First-principles data

compound & system & theory & remark & result \\
\hline
HCOO adsorbed on a (0001) ruthenium surface already carrying 1.9 ethylcyclopentadienyl ligands per square nanometer & slab cell with a surface area of 1.59 nm² & rev-vdW-DF2 & - & net adsorbate charge (Bader partitioning of the electron density) -0.66 e; change in surface work function after adsorption -0.10 eV; highest adsorbate normal-mode frequency (harmonic approximation) 2907 cm⁻¹ \\
amorphous InGaZnO$_{4}$ & Ga atom (bonded to 5 O; 2.54 Å from the defect) at an O vacancy holding two H (charge +2; as one H on metal and a hydroxyl; the missing O was bonded to 3 In and 1 Zn; nearest metals In at 2.0 Å, In at 2.3 Å, In at 2.4 Å, Zn at 2.4 Å and Zn at 3.0 Å) & HSE06 on r2SCAN geometries & such values missed their lab check; a learned potential made the glass & ⁷¹Ga quadrupole coupling constant (C_Q) 9.6 MHz \\
one Ti atom on free-standing monolayer 1H-MoS2 with Nb in place of one Mo & - & HSE06+rVV10 on r2SCAN+rVV10 geometries & not checked against measurements; assumes that the spin changes freely & penetration barrier through the sheet from the landing site 3.19 eV \\
amorphous SiO$_{2}$ with 1.4 × 10¹⁴ free OH groups/cm² & etch step (*O)3SiF + HF(g) + H2O(g) → (*O)2SiF2 + *OH + H2O(g) (HF breaking the Si-O back bond, with H2O as the proton's relay), Si site, starting coordination 1 F (1.58 Å) + 3 O (1.62, 1.64, 1.66 Å), rupture of the 1.66 Å bond, lateral cell area 1.45 nm² & r2SCAN+rVV10 & one patch of a glass that a learned potential made; one site of one small amorphous model; the surface is metastable, as it has a lower form & ZPE correction to E$_{TS}$ (referenced to the separated reactants) 0.17 eV \\
non-crystalline In–Ga–Zn oxide with [In]:[Ga]:[Zn] = 2:2:1 & Zn atom (bonded to 3 O at 1.85 to 2.03 Å), pristine, quenched model 3 & r2SCAN & such values missed their lab check; a learned potential made the glass & ⁶⁷Zn quadrupolar coupling constant C_Q 46.4 MHz; quadrupolar asymmetry 0.75 \\
the gas-phase dissociation In(EtCp)Me⁻ (rearranged) → In(EtCp) + CH3⁻ & - & ωB97M-V//ωB97X-D3(BJ) & not checked against measurements & reaction energy for dissociation at 0 K 2.00 eV \\
ligand-exchange intermediate for RhCl(CO)$_{2}$(g) + AlH(CH$_{3}$)$_{2}$(g) → RhH(CO)$_{2}$(g) + Al(CH$_{3}$)$_{2}$Cl(g) & in the singlet state, with the new bonds and those yet to be cleaved & ωB97X-D3(BJ) & - & r_Al–Cl (bond formed during the reaction) 2.26 angstrom; Mayer bond index of the Al-Cl bond that the reaction creates 0.68 \\
amorphous Ga$_{2}$O$_{3}$ & O atom (bonded to 3 Ga; 3.25 Å from the defect) at interstitial H (charge +1; as a hydroxyl; nearest metals Ga at 2.2 Å, Ga at 2.3 Å, Ga at 2.6 Å, Ga at 2.9 Å and Ga at 2.9 Å) & LAK on r2SCAN geometries & such values missed their lab check; a learned potential made the glass; includes a lasting rearrangement of the glass & C_Q(¹⁷O) 5.04 MHz \\